1. interfacial Cu at coincident Ir(111)/w-AlN(000-1) (N-terminated), 1 solute per 0.77 nm², 4:3 surface unit cell match, twist angle 30°, AlN strain 1% and 1%: r2SCAN meta-GGA (remark: this method missed its lab check; an idealized interface, with no sites tried inside the AlN; the fracture surfaces are metastable; includes a transfer of charge that parted faces wouldn't have) ΔW_sep per solute atom (Rice-Wang), solute on the AlN fracture surface, negative for embrittlement 0.14 eV, solute-induced change in the work of separation per unit area, with the solute left on the AlN fracture surface 0.03 J/m2
2. a-In–Ga–Zn–O with cation ratio In:Ga:Zn = 4:1:1, H atom (neighbours In at 1.77 Å (which has 4 O), Zn at 1.96 Å (4 O); nearest O at 2.38 and 2.48 Å) at interstitial H (charge -1; as H on metal; nearest metals In at 1.8 Å, Zn at 2.0 Å, In at 2.6 Å, Ga at 3.0 Å and Ga at 3.2 Å): r2SCAN meta-GGA (remark: such values missed their lab check, which had only other elements; a learned potential made the glass; usually not the lowest form at this charge) nuclear quadrupole coupling constant C_Q of ²H 0.056 MHz, asymmetry parameter η of the electric field gradient tensor 0.17
3. O vacancy with added H near the amorphous ZrO2/amorphous Al2O3 interface, in the amorphous ZrO2, 5.4 Å away from interface 1: HISS (remark: one site in one model; a lower structure may be missing; the passivant doesn't stay bonded at the defect; includes a wider rearrangement of the stack; not checked against measurements) binding energy of H relative to a free H atom (positive if bound), Fermi level at the VBM of amorphous ZrO2 5.95 eV, H binding energy with EF at midgap of a-ZrO2 (free-atom reference, positive = bound) 3.03 eV
4. wet chemical oxidation of the Si-Ge bond in SiGe (cluster model Si(OH)2F-GeH3) by HO2⁻ in water, with 3 extra water molecules treated explicitly, 1 mol L⁻¹ etchant, oxidation via a multistep mechanism: ωB97M-V/SMD//B3LYP-D4 (remark: this method missed its lab check) complexation free energy at 25 °C (reactant complex minus separated reactants) -19.9 kJ mol⁻¹, Gibbs free energy of the intermediate (adduct) relative to the separated reactants at 25 °C -27.7 kJ mol⁻¹, relative Gibbs energy of TS2 at 25 °C (forming Ge–O, breaking Si–Ge and O–O, separated reactants = 0) 4.6 kJ mol⁻¹, G_rel of the product complex (25 °C, reference: infinitely separated reactants) -483.5 kJ mol⁻¹
5. polar o-phase (Pca21) HfO2 (011) film with 8 layers of metal ions and vacuum on both sides, polar axis ∥ c, adsorbate-free: r²SCAN+rVV10 (remark: not checked against measurements; it may have no barrier to the lower form; only metastable) ΔE_vac (P+ surface minus P− surface) -2.06 eV
6. ordered Hf0.5Zr0.5O2 (#7), substitutional W impurity at the Hf site complexed with a substitutional Si impurity at the Hf site, polar orthorhombic phase, Hf and Zr in alternate (001) planes, charge +2, atom: W with 7 O at 1.85 to 2.25 Å, part of the defect: r²SCAN ΔSCF (remark: such values missed their lab check, which had only other elements) W 4f core-level binding energy shift relative to substitutional W on the Hf site in charge state +2 -0.25 eV, initial-state component of the W 4f XPS chemical shift, referenced to tungsten substituting for hafnium in the +2 charge state -0.29 eV, core-hole screening contribution to the W 4f binding-energy shift with respect to substitutional W_Hf with charge +2 0.04 eV
7. SiH2I2* → SiH2I* + I* on Ru/Si-terminated CsCl-type RuSi(110) with 14.4 Si/nm² preadsorbed, slab area 0.97 × 10⁻¹⁴ cm² per cell: harmonic transition-state theory on RPBE//rev-vdW-DF2 (remark: the surface itself rearranges) common logarithm of the rate constant of the back reaction in s⁻¹ per site, at 300 °C and unit coverages -1.1
8. the reactant complex of the gas-phase ligand exchange AlH(CH3)2 + Al(N(CH3)2)3 → Al(N(CH3)2)(CH3)2 + AlH(N(CH3)2)2, singlet: ωB97M-V//ωB97X-D3(BJ) (remark: not checked against measurements) enthalpy minus the summed enthalpies of the isolated reactants, all at 298 K -145.6 kJ mol⁻¹
9. α-cristobalite SiO2(101) surface with 4.9 single silanol groups per nm², Ru atom (in C5H5O3Ru; bonded to 3 C, and to 2 O of the surface) of the adsorbed product of the step O-Ru(C5H5)* + O3 → O-Ru(C5H5O3)* (earlier: RuCp2 binds at O-H and loses Cp as CpH), surface coverage 0.61 nm⁻²: r²SCAN ΔSCF on r²SCAN+rVV10 geometries (remark: not checked against measurements; the product may have lower forms; about the mean of a spin-split line; less sure for a transition metal in a compound) core-level Ru 3d5/2 binding-energy shift (relative to Ru bonded to 10 C in gaseous RuCp2) 1.26 eV, initial-state part of the Ru 3d5/2 shift (relative to Ru bonded to 10 C in gaseous RuCp2) 1.54 eV, final-state (screening) part of the Ru 3d5/2 shift (relative to Ru bonded to 10 C in gaseous RuCp2) -0.28 eV
10. a-In–Ga–Zn–O with cation ratio In:Ga:Zn = 1:3:2, O atom (neighbours Zn at 1.93 Å (which has 5 O), Ga at 1.94 Å (3 O), Zn at 2.10 Å (4 O), Zn at 2.10 Å (4 O); 3.27 Å from the defect) at an O vacancy (charge 0; the missing O was bonded to 2 Ga and 2 Zn; nearest metals Zn at 1.5 Å, Ga at 1.5 Å, Zn at 2.3 Å, Ga at 2.3 Å and Ga at 3.5 Å): r²SCAN ΔSCF (remark: not checked against measurements; a learned potential made the glass) O 1s core-level shift (CLS) from the mean O binding energy in the pristine film -0.40 eV
11. cleavage of the Si–Si bond in the Si cluster model SiH2(SiH3)-SiH3 by aqueous HF2⁻, with 4 extra explicit water molecules and 1 M etchant, via an associative route: LC-ωPBE-D3(BJ)/SMD//B3LYP-D4 (remark: this method missed its lab check; the change with temperature is unreliable) log10 of the Eyring rate constant per bond (s⁻¹) at 80 °C and 1 M etchant -5.8
12. TiN(111)/o-Hf0.5Zr0.5O2/TiN(111) heterostructure with extra O at an areal density of 5.6 nm⁻², N atom (bonded to 5 Ti at 2.01 to 2.17 Å and 1 La at 2.37 Å; bonded to the added La; 1.2 Å into the electrode from the electrode's outer plane that the polarization points towards) at La on Ti's site (0.3 Å outside the electrode's outer plane that the polarization points towards) in a stack: PBEsol ΔSCF on r²SCAN geometries (remark: atoms' shifts narrowly missed their lab check; one small model of the interface; the oxide has a head-to-head domain wall) N 1s BE shift vs. the same atom without the defect -0.57 eV, N 1s chemical shift due to initial-state effects, relative to the same atom in the defect-free system -0.51 eV, final-state (screening) contribution to the N 1s binding energy shift relative to the same atom in the defect-free structure -0.06 eV
13. wurtzite Al0.67Sc0.33N(0001) thin-film capacitor with its top and bottom Mo(110) electrodes shorted together, 8 cation planes thick, ordered alloy with zigzag chains of the rarer cation, bcc Mo strained to fit the film, abrupt single-domain model, with 1 N removed and 1 O added for each outermost cation at its top interface, polarized away from the top interface: r²SCAN+rVV10 (remark: not checked against measurements) n-type Schottky barrier shift at the top interface with respect to the stoichiometric case -0.08 eV
14. monoclinic zirconium oxide, substitutional Zn impurity at the Zr site, charge -1, spin 1/2, about C1 symmetry, nucleus: O with 1 Zn at 2.00 Å and 2 Zr at 2.02 to 2.08 Å, 2.72 Å from the atom with the most spin: r²SCAN on HSE06 geometries (remark: this charge is never the stable one) ¹⁷O quadrupole coupling constant -1.86 MHz, spin density integrated over the atom's Voronoi cell 0.041 electrons
15. Si solute atom at a CSL interface of Ir(111) and Ti(0001), most compressed Ir site, 1.02 nm² per solute atom, 16:13 surface-cell supercell match, 13.9° in-plane twist, strain of 2.7% and 2.7% applied to Ti: r2SCAN meta-GGA (remark: not checked against measurements; an idealized interface, with no sites tried inside the Ti; the interface's composition is only metastable; a lower structure may exist) ΔE_seg (bulk Ir substitutional reference, negative = exothermic segregation) -0.09 eV
16. reaction Al(N(CH3)2)3* → Al(N(CH3)2)2* + N(CH3)2* on Al/Ni-terminated NiAl(110) precovered with 1.2 iPr-amd per nm², 1.64 nm² cell, iPr-amd: N,N'-diisopropylacetamidinate: harmonic transition-state theory on r²SCAN+rVV10//rev-vdW-DF2 (remark: the same calculation in rev-vdW-DF2 missed its lab check on clean surfaces' barriers; any barrier to entering the layer is left out; may be too fast, as any rise to the separated fragments isn't counted) log10 of the probability of reaction per impinging gas molecule at 300 °C, provided the layer does not block it 0.0
17. hydroxylated bixbyite In2O3(111) surface with 3.4 bridging OH groups per nm², C atom (in C6H18N3Ti; bonded to 3 H and N; one of 6 alike) of the adsorbed product of the step O-H* + Ti(NMe2)4 → O-Ti(NMe2)3* + HNMe2, surface coverage 0.56 nm⁻²: r²SCAN on r²SCAN+rVV10 geometries (remark: the product may have lower forms) Bader charge on C in the ground state 0.29 e, final-state partial charge on C from Bader analysis, including the charge of the core hole -0.81 e, adsorbate Bader electron gain in the core-hole state (overstates charge transfer) 0.18, range of initial-state C 1s core-level shifts among like atoms (max − min) 0.60 eV
18. Zr-doped Ta(110) (one substitutional dopant, site 2.2 Å below the surface): BEEF-vdW on rescaled rev-vdW-DF2 geometries (remark: the same calculation in rev-vdW-DF2 missed its lab check on pure metals) substitution energy E_sub (Zr on the Ta site, elemental solid reference states) 0.53 eV, E_segr from a like site at 4.6 Å depth to this site (negative if exothermic) 0.02 eV
19. splitting of adsorbed H2 into 2 adsorbed hydrogen atoms on the ruthenium (0001) surface carrying 6.9 CH3 species per square nanometer, slab area 1.02 × 10⁻¹⁴ cm² per cell: rev-vdW-DF2 (remark: this method missed its lab check on clean surfaces' barriers) forward barrier Ea,fwd, referenced to the adsorbed reactant 0.01 eV, activation energy of the reverse reaction from the separately adsorbed products 0.36 eV, apparent activation barrier, referenced to the gas-phase reactant -0.39 eV, transition-state destabilisation relative to the clean surface, both energies referenced to the gas (positive = less stable) 0.10 eV
20. amorphous In-Zn-O with In:Zn = 5:1, O atom (bonded to 2 In and 2 Zn; 2.48 Å from the defect) at interstitial H (charge -1; as H on metal; nearest metals In at 1.9 Å, In at 2.0 Å, In at 2.9 Å, Zn at 3.1 Å and Zn at 3.4 Å): r2SCAN meta-GGA (remark: not checked against measurements; a learned potential made the glass; usually not the lowest form at this charge; without the cell's charged background, about 0.2 eV higher per unit of positive charge; with the core hole its sign may differ) initial-state contribution to the O 1s binding energy shift from the average over O atoms in the defect-free film -0.23 eV, ΔEB(O 1s, initial state) with respect to the same site in the defect-free cell -0.18 eV
21. the aqueous cleavage of the Hf-O bond of HfF3-OSi(OH)3 (a cluster model of a silicate of Hf) by HF with H3O⁺, 3 further explicit waters, etchant at 1 mol/L, its parts already together, a path on which the metal first binds the new group: ωB97M-V/SMD//B3LYP-D4 (remark: this method missed its lab check; the change with temperature is unreliable; B3LYP-D4 and ωB97M-V disagree, so the saddle may be misplaced; the metal has fewer neighbors than in many solids, so may react far more easily than its film; the metal may hold too few waters; ωB97M-V's barriers on metals are below measured ones; forms with a further bridge, which can be much lower, were left out) Gibbs free energy barrier at 80 °C (largest rise from the reactants or any preceding minimum) 26.3 kJ mol⁻¹, log10 of the reaction rate per bond in 1/s from the Eyring equation at 80 °C with the preassociated etchant complex at 1 M 9.0
22. rearranged form of amorphous Si3N4 with NH2 and NH, one impact of a neutral 5 eV Cl atom, incident along the normal, aimed at a point 0.1 Å from the highest Si atom, on a line that passes 0.60 Å from H 0.7 Å above the top and 0.66 Å from N at the top, slab at 0 K: r²SCAN molecular dynamics (remark: not checked against measurements; one trajectory, not a mean; a learned potential made the glass) relaxed depth of the remaining Cl relative to the host's highest atom, positive below 0.1 angstrom, N_broken, slab bonds still broken between remaining atoms after relaxing 1, newly formed bond count in the slab among the atoms that remain, after relaxation 0.00
23. O/Si0.5Ge0.5(100)-p(2×2) (buckled dimers) at 19.6 O nm⁻², from the clean surface, reaction O(g) → O(surface), periodic surface cell, 1.23 nm² in area: RPBE//r²SCAN+rVV10 (remark: r2SCAN+rVV10 missed its lab check on metals; a rebuilt layer, which a real surface needn't reach; one random arrangement of the alloy) mean energy of reaction for building up this coverage from zero -6.35 eV
24. clean AlN(10-10), Hf atom (in C9H17HfN2; bonded to 2 N and 5 C, and to 2 N of the surface) of reacted HfCp(NMe2)3 (split into C9H17HfN2 (on Al and N) and C2H6N (on Al)), surface coverage 0.59 nm⁻²: r²SCAN ΔSCF on r²SCAN+rVV10 geometries (remark: its lab check passed, but had no case like this; its calibration, in a metal, may not carry over; other products may be lower; less sure, as electrons probably drifted into a level that the hole pulls down; less sure for a transition metal in a compound) Hf 4f7/2 BE (vs. E_vac of the adsorbate-free surface, one-point calibration to experiment) 21.64 eV